Q: What does r²SCAN give for intermetallic Zr2Rh4AlPb [R-3m, no. 166]?
A: The density of states within about 0.2 eV of the Fermi energy is 0.570 states/eV per atom.

Q: What does GGA-PBE give for MnFePd6 [P4/mmm]?
A: The density of states within about 0.2 eV of the Fermi energy is 0.748 states/eV per atom, the electron spin polarization in an energy window around EF is -16.50 % and the largest local magnetic moment (spin contribution) is 3.906 μ_B.

Q: What does optB88-vdW give for intermetallic FeCo4 [C2/m, no. 12] ([100] axis strained uniaxially by +1%)?
A: The density of states within about 0.2 eV of the Fermi energy is 1.030 states/eV per atom, the electron spin polarization in an energy window around EF is -63.37 % and the largest local magnetic moment (spin contribution) is 2.537 μ_B.

Task: estimate the GGA-PBEsol result for CoCuAl [F-43m].
Answer: density of states within about 0.2 eV of the Fermi energy 0.832 states/eV per atom, Fermi velocity averaged over the Fermi surface 3.067 10⁵ m/s, unscreened plasma energy averaged over polarisation directions 4.166 eV and direction-averaged ρλ 10.70 10⁻¹⁶ Ω m²

Q: What does GGA-PBE give for NbWCN [P3m1]?
A: The density of states within about 0.2 eV of the Fermi energy is 0.139 states/eV per atom.

Q: What does rev-vdW-DF2 give for GeSc2Te4 [R-3m, no. 166]?
A: The density of states within about 0.2 eV of the Fermi energy is 1.032 states/eV per atom.

Q: What does GGA-PBE give for intermetallic WMo2 [Fmmm, no. 69]?
A: The density of states within about 0.2 eV of the Fermi energy is 0.548 states/eV per atom and the Fermi velocity averaged over the Fermi surface is 7.549 10⁵ m/s.

As measured, LaAl2 (Fd-3m) has a C11 of 144 GPa.
Q: What does GGA-PBE give for cubic Laves phase lanthanum dialuminide [Fd-3m, no. 227]?
A: The density of states within about 0.2 eV of the Fermi energy is 0.647 states/eV per atom, the arithmetic mean of the Voigt and Reuss shear moduli is 46.66 GPa, the polycrystalline Young's modulus (Hill) is 113.6 GPa, the stiffness matrix element C11 is 138.2 GPa, the stiffness matrix element C12 is 31.24 GPa and the stiffness matrix element C44 is 42.59 GPa.

Q: What does PBE+D3(BJ) give for tantalum tin selenide (TaSnSe4) [P-3m1, no. 164] (-3% (0001) biaxial strain)?
A: The density of states within about 0.2 eV of the Fermi energy is 0.294 states/eV per atom, the E_strain is 20.08 meV atom⁻¹ and the ⟨σ∥⟩ (tension positive) is -4.869 GPa.

Q: What does GGA-PBE give for CsCl-type ruthenium aluminide (at a pressure of 3 GPa)?
A: The density of states within about 0.2 eV of the Fermi energy is 0.795 states/eV per atom and the Fermi velocity averaged over the Fermi surface is 5.554 10⁵ m/s.

Q: What does GGA-PBEsol give for delta-titanium nitride (+1% (110) biaxial strain)?
A: The density of states within about 0.2 eV of the Fermi energy is 0.412 states/eV per atom, the Fermi velocity averaged over the Fermi surface is 7.169 10⁵ m/s, the E_strain is 3.429 meV atom⁻¹ and the ⟨σ∥⟩ (tension positive) is 6.040 GPa.

Task: estimate the WC result for a freestanding sheet of chromium antimony trisulfide (biaxially strained in plane by -2.4%).
Answer: density of states within about 0.2 eV of the Fermi energy 0.356 states/eV per atom, electron spin polarization in an energy window around EF 87.74 %, largest local magnetic moment (spin contribution) 3.104 μ_B, E_strain 6.091 meV atom⁻¹ and average in-plane stress (tensile positive) -1.865 N/m